Computed values

compound	space group	case	theory	remark	result
SiO2 on pseudomorphic Si0.75Ge0.25(001) with the in-plane lattice constant of Si	-	Si dangling bond (backed by two Si and one Ge, a model of the Pb1 centre) near the interface, 1.0 Å into the Si0.75Ge0.25 from interface 1, total charge 0, reaction: Si-F + H2O → Si-OH + HF	HSE06	one path at one site in one model; not checked against measurements	energy of the final state relative to the initial state 0.35 eV
Cl_O defect in amorphous InGaZnO4 with a low mass density of 5.53 g cm⁻³	-	per-site values, averaged	HSE06 (relaxed in HSE06) + transition-state theory with r2SCAN prefactors	a learned potential made the glass; not checked against measurements; a lower hop is often missed; one hop doesn't show how mobile it is	log10 of the lowest-barrier hop rate per second, charge +1, Cl moving to another site, at 100 °C 0.1; log10 of the lowest-barrier hop rate per second, charge +1, Cl moving to another site, at 250 °C 3.8; log10 of the lowest-barrier hop rate per second, charge +1, Cl moving to another site, at 400 °C 5.9
aqueous Sc-N scission with HF2⁻ as the etching species (Sc(OH)2(H2O)-NHSc(OH)2(H2O) cluster for ScN)	-	3 additional explicit water molecules, 1 M etchant, pathway in which the metal first binds the incoming group	LC-ωPBE-D3(BJ)/SMD//B3LYP-D4	this method missed its lab check; the metal has fewer neighbors than in many solids, so may react far more easily than its film; the metal may hold too few waters; ωB97M-V's barriers on metals are below measured ones; forms with a further bridge, which can be much lower, were left out	activation free energy at 25 °C (largest rise from the reactants or any earlier minimum) 45.3 kJ/mol; per-bond log10 TST rate (rate in s⁻¹) for 1 M etchant at T = 25 °C 4.9
amorphous Al2O3 with a surface OH density of 7.2 nm⁻²	-	C atom (in C12H33N4Zr; bonded to 3 H and N; one of 4 alike) of reacted Zr(NEtMe)4 (turned into C12H33N4Zr (with H from the slab, on O)), adsorbed at an areal density of 0.45/nm²	HSE06 ΔSCF on r2SCAN+rVV10 geometries	not checked against measurements; one small patch, and a learned potential made the glass; the surface is metastable, as it has a lower form; other products may be lower	ΔE_B(C 1s) referenced to the mean of 4 C atoms bonded to 3 H and N in gas-phase TEMAZ 0.06 eV
reaction 5 TiCpCl3(g) + 31/2 Si2H6(g) → Ti5Si3(s) + 5 cyclo[CH(SiH3)CHCHCHCH](g) + 15/2 SiCl2(g) + 8 H2(g) + 31/2 SiH4(g)	-	-	ωB97M(2) with measured sublimation enthalpies and rev-vdW-DF2's formation energy of the solid	the same calculation in ωB97M-V missed its lab check	heat of reaction at 298 K (ΔH) 12.10 eV
the gas-phase dissociative ionization e⁻ + SeH(NMe2) → SeH + NMe2⁺ (rearranged) + 2 e⁻	-	-	PBE0-D3(BJ)//ωB97X-D3(BJ)	not checked against measurements	0 K thermochemical limit for the reaction 7.84 eV
β-Si3N4(0001) with surface densities of 6.0 nm⁻² for NH2 and 6.0 nm⁻² for NH	-	band of the rock of CH2 bonded to C and N (mixed with the rock of CH3 bonded to C; rock of CH3 bonded to N; the higher in wavenumber of 2 such; one mode per cell) at the reacting site after the step N-Hf(NH2)(NEtMe)2* + NH3 → N-Hf(NH2)2(NEtMe)* + HNEtMe (earlier: Hf(NEtMe)4 binds at N-H and loses NEtMe as HNEtMe, then NH3 replaces the grafted group's NEtMe with NH2, releasing HNEtMe), computational cell 1.5 nm² in area	r2SCAN+rVV10	not checked against measurements; the product may have lower forms	per-cell infrared absorption intensity for light polarized normal to the surface 1.7 km/mol
reaction Si2H6* → SiH3SiH2* + H* on Si-terminated CoSi2(111) precovered with 1.8 PF3 per nm²	-	slab area 1.12 × 10⁻¹⁴ cm² per cell	optB88-vdW//rev-vdW-DF2	the same calculation in rev-vdW-DF2 missed its lab check on clean surfaces' barriers; the barrier may be far too high, as the top wasn't joined to the reactant; no saddle, as the path falls straight to the products	top of the proposed energy profile, referenced to the adsorbed reactant 0.48 eV
perovskite BaTiO3 with 4 La for Ba and 4 Sc for Ti in 8 formula units	-	one quasi-random cell, stress-free, space group Cc	HSE06 on r2SCAN+rVV10 geometries	not checked against measurements	calculated electronic band gap 4.20 eV
attack of H2O2 on the oxidized niobium nitride surface model NbO(OH)2-NHNbO(OH)2 in water that cleaves Nb–N and leaves O–O intact	-	3 additional explicit water molecules, 1 M etchant, pathway in which the metal first binds the incoming group	ωB97M-V/C-PCM//B3LYP-D4	this method missed its lab check; the change with temperature is unreliable; the metal has fewer neighbors than in many solids, so may react far more easily than its film; the metal may hold too few waters; ωB97M-V's barriers on metals are below measured ones; forms with a further bridge, which can be much lower, were left out	per-bond log10 TST rate (rate in s⁻¹) for 1 M etchant at T = 80 °C 12.1
uncovered (110) face of molybdenum	-	surface Mo atom (bonded to 10 Mo, and to W of the adsorbate; level with the adsorbate-free surface's top heavy atom) beside reacted W(NtBu)2(NMe2)2 (split into C10H24N3W (on Mo) and C2H6N (on Mo)), adsorbed at an areal density of 0.65/nm²	r2SCAN+rVV10	other products may be lower	shortest Mo–Mo bond 2.67 Å; maximum Mo–Mo bond length 3.23 Å; d(Mo–W_ads) 2.50 Å
uncovered (110) face of tantalum	-	surface Ta atom (bonded to 10 Ta, and to O of the adsorbate; level with the adsorbate-free surface's top heavy atom; one of 5 alike) beside reacted O3 (split into 3 × O (on Ta)), adsorbed at an areal density of 0.81/nm²	r2SCAN on r2SCAN+rVV10 geometries	other products may be lower	ground-state Bader charge of Ta 0.40 e; Bader charge of Ta with the core hole (hole charge included) -0.27 e; initial-state ΔBE(Ta 4f7/2) range across like atoms (max − min) 0.12 eV
substitutional B on the C site with added H near the SiO2/4H-SiC{0001} interface	-	1.3 Å from the SiO2/4H-SiC(0001) Si-face interface (interface 1), on the 4H-SiC side	HSE06	one site in one model; its depth differs with its charge; not checked against measurements	E_bind of H (isolated-atom reference, positive = stable against loss of the atom), same charge 0 with and without the atom 3.27 eV; binding energy with respect to free atomic hydrogen (positive when bound) for E_F at the valence band edge of 4H-SiC 3.35 eV; E_bind(H) (isolated-atom reference, exothermic positive, E_F at midgap of 4H-SiC) 2.37 eV; H binding energy relative to the gas-phase atom (positive when bound, electron chemical potential at the 4H-SiC CBM) 0.81 eV
the gas-phase protolysis GaF3 + (CH3)2NNH2 → Ga(CH3N(CH3)NH)F2 + HF	-	-	ωB97X-D3(BJ)	-	Ga-N bond length in the first product (bond formed by the reaction) 1.79 Å; Mayer bond order between the newly bonded Ga and N atoms in the first product 1.23; Hirshfeld charge of Ga in the first product 0.71 e; length of the new hydrogen–fluorine bond in the second reaction product 0.93 Å; H–F Mayer bond order in the second product (new bond) 0.97
ordered Sc0.125Al0.875N	Cm, #8	iridium-on-scandium substitution, ordered alloy	r2SCAN	-	Bader charge of the Ir atom in charge state +3 1.46 e; Bader charge of the Ir atom in charge state +2 1.30 e; Bader charge of the Ir atom in charge state +1 1.07 e; Bader charge of the Ir atom in charge state 0 0.80 e; Bader charge of the Ir atom in charge state -1 0.44 e; Bader charge of the Ir atom in charge state -2 -0.07 e
reaction Al(dmap)I* → Al(dmap)* + I* on Al/Cu-terminated η2-CuAl(001) (axes b < c < a)	-	dmap: 1-dimethylamino-2-propoxide	r2SCAN+rVV10//rev-vdW-DF2	this method puts whole depositions too far uphill	Δ_rE for separately adsorbed species 0.05 eV
pseudomorphic Al0.25Ga0.75N on GaN(0001)	-	N atom (bonded to 4 Ga at 1.91 to 1.96 Å; 3.2 Å from the defect's centre; 1.6 Å into the GaN from the interface at the Ga face (0001) of GaN) at an N vacancy with added O (charge +1; 1.6 Å into the GaN from the interface at the Ga face (0001) of GaN) in a stack	HSE06 ΔSCF	atoms' shifts narrowly missed their lab check; one small model of the interface; the alloy is an ordered stand-in	N 1s binding energy minus its average over interior sites of the GaN without the defect 0.53 eV
additional Rh atom in BPSG containing three B and two P atoms for every 14 Si atoms	-	Fermi energy at midgap	HSE06 on r2SCAN geometries	not checked against measurements; the glass is a bond-switching model	thermodynamically stable charge state 1 e
the reaction CHNH2* → NH2* + CH* on Si-terminated Mo5Si3(110)	-	-	harmonic transition-state theory on r2SCAN+rVV10//rev-vdW-DF2	the same calculation in rev-vdW-DF2 missed its lab check on barriers	200 °C forward rate constant, log10(k/s⁻¹) 5.7; 300 °C forward rate constant, log10(k/s⁻¹) 7.1; 400 °C forward rate constant, log10(k/s⁻¹) 8.2; log10 of the backward rate constant in site⁻¹ s⁻¹ at 300 °C and unit coverages -3.5
Al2SiO5 on GaN(0001)	-	N atom (bonded to 3 Ga at 1.90 to 1.92 Å and 1 Al at 2.06 Å; 3.3 Å from the defect's centre; 1.0 Å into the GaN from the interface at the N face (000-1) of GaN) at an N dangling bond (backed by three Ga) with S in place of the N (charge 0; 0.6 Å into the GaN from the interface at the N face (000-1) of GaN) in a stack	PBEsol ΔSCF on HSE06 geometries	atoms' shifts narrowly missed their lab check; one small model of the interface	XPS binding-energy shift of N 1s from the same atom's defect-free value -0.05 eV; initial-state N 1s binding energy shift relative to the same atom in the defect-free structure -0.05 eV; final-state component of the N 1s CLS vs. the same atom in the defect-free cell 0.00 eV
diamond-cubic Ge	Fd-3m, #227	copper on a lattice site, at the measured lattice, charge 0, spin 1/2, about Cs symmetry, nucleus: Cu with 4 Ge at 2.30 to 2.38 Å, part of the defect and with the most spin	PBEsol on HSE06 geometries	not checked against measurements; probably depends on the cell's size; sensitive to the k-mesh; rough, as it's sensitive to the k-mesh	⁶³Cu quadrupole coupling constant C_Q 27.7 MHz
adsorbed (CH3)2NNH2 on Me-amd-precovered (2.5 nm⁻²) Ir(111)	-	1.61 nm² cell, Me-amd: N,N'-dimethylacetamidinate	optB88-vdW//rev-vdW-DF2	the same calculation in rev-vdW-DF2 missed its lab check on clean surfaces	E_ad (negative = bound) -1.13 eV
the reaction IrF6* → IrF5* + F* on Al/Ir-terminated IrAl(110) precovered with 7.8 H per nm²	-	1.02 nm² cell	rev-vdW-DF2	this method missed its lab check on clean surfaces' barriers; the layer rearranges into a higher form than its reference, and a lower one may exist; an adsorbed state may be short-lived	intrinsic activation energy of the surface step, from the adsorbed reactant 0.00 eV
reaction SiH3CH3* → SiH2CH3* + H* on Co/Si-terminated CoSi(100) precovered with 1.9 (Cp) per nm²	-	slab area 1.56 × 10⁻¹⁴ cm² per cell	optB88-vdW//rev-vdW-DF2	not checked against measurements; it may split as it lands	Δ_rE for separately adsorbed species -0.26 eV
amorphous-phase LaAlO3	-	one Ar atom, at one cell's bottleneck, in a ring of 1 Al, 3 La and 4 O atoms, centred 1.14 Å from the nearest atom of the undisturbed glass, closest contact Ar to O 2.52 Å	PBE0-D3(BJ) on r2SCAN+rVV10 geometries	not checked against measurements; a learned potential made the glass; bonds of the glass change	permeation energy barrier ΔE_perm (top of the easiest pathway through the glass, with the free gas as zero) 3.53 eV; activation energy for diffusion, from the most stable site to the top of the easiest path through the glass 2.44 eV
SiHOC(CH3)(CHC(CH3)(O))* → SiOC(CH3)(CHC(CH3)(O))* + H* on Ru(10-11)	-	-	rev-vdW-DF2	this method missed its lab check; the saddle is mainly another motion than the bond's breaking	intrinsic activation energy of the surface step, from the adsorbed reactant 0.08 eV
Mo(NH2)2F4···NH3 precursor complex on the gas-phase protolysis pathway to Mo(NH2)3F3 + HF	-	spin-zero state	ωB97X-D3(BJ)	-	hydrogen–fluorine distance for the bond that the reaction forms 2.19 Å; Mayer bond order (MBO) of the H–F bond created during the reaction 0.00
GaN(0001), with OH on three in four of the top Ga atoms and H2O on the rest, after replacing 8.6 OH per nm² by Br	-	1.05 nm² cell	r2SCAN+rVV10	a rebuilt layer, which a real surface needn't reach; from a provisional projection; the polar slab has an unscreened field; the starting surface has a lower form	pre-modification mean ICOHP of the back bonds to N that survive, at surface Ga that becomes bonded to 1 added Br -5.74 eV; mean ICOHP per intact Ga–N back bond in the modified surface, surface Ga carrying 1 added Br -5.66 eV
4H-SiC	P63mc, #186	phosphorus–hydrogen defect pair (P_{C}–H_{i}), at the h site of C, total magnetic moment 0 μ_B for q = +2 and 1 μ_B for q = +1, metastable configuration for q = +2	DD-r2SCAN	one charge is never the lowest (negative U); the pair isn't bound at some charges; one vibration describes it poorly; such values missed their lab check	Huang-Rhys parameter for charge state +2, from the relaxed geometry of charge state +1 11; effective vibrational quantum ħΩ at charge +2 along the generalized coordinate Q between charge states +2 and +1 163 meV; effective vibrational quantum ħΩ at charge +1 along the generalized coordinate Q between charge states +2 and +1 75 meV
Al(CH3) adsorbed on (110)-oriented, Al/Rh-terminated RhAl after predeposition of 15.8 Al atoms per nm²	-	slab area 1.01 × 10⁻¹⁴ cm² per cell	rev-vdW-DF2	this method missed its lab check on clean surfaces; the surface itself rearranges	ΔE_f (vs. Al(s), CH4(g), H2(g)) 0.33 eV; change in adsorbate binding energy from the clean surface (positive = weakened, negative = strengthened) 1.28 eV
reaction WF6(g) + 2 (CH3)2NNH2(g) → W(s) + 2 CH3NCH2(g) + N2(g) + 6 HF(g)	-	-	optB88-vdW//rev-vdW-DF2	this method missed its lab check, putting depositions too far uphill	ZPE-uncorrected reaction energy (electronic energies only) 4.13 eV; Gibbs free energy change at 200 °C for gaseous reactants and products each at 1 bar -0.55 eV; Gibbs free energy change at 300 °C for gaseous reactants and products each at 1 bar -1.43 eV; Gibbs free energy change at 400 °C for gaseous reactants and products each at 1 bar -2.32 eV
the second transition state in the aqueous oxidation of the Ge-Ge bond of Ge(GeH3)(OH)F-GeH3 (a cluster model of germanium) by peracetic acid	-	3 further explicit waters, etchant at 1 mol/L, multistep oxidation; at this point: Ge-O forms, Ge-Ge breaks, O-O breaks and H transfer	B3LYP-D4/C-PCM	-	Ge-Ge bond distance (bond to the leaving group) 2.562 Å; unsigned wavenumber of the imaginary mode 490 cm⁻¹